DFT results

crystal  symmetry  case  method  calculated direct gap Eg,dir [eV]  experiment
BiSbS₃  Cm  -  r²SCAN+D3(BJ)  1.224  -
ordered InAs₀.₄Sb₀.₆ (11-20)  R3m  4.5 Å film  hybrid DFT (HSE06)  2.048  bulk InAs0.4Sb0.6 (alloy, F-43m): optical gap 0.1 eV (298 K, approximate composition of gap minimum; may be raised by Moss-Burstein shift, optical absorption)
ZrSnS₂Se₂  Pm  sheet, 1 layer  HSE03  0.947  -
wurtzite SiGe  P63mc  -  GLLB-SC  0.903  -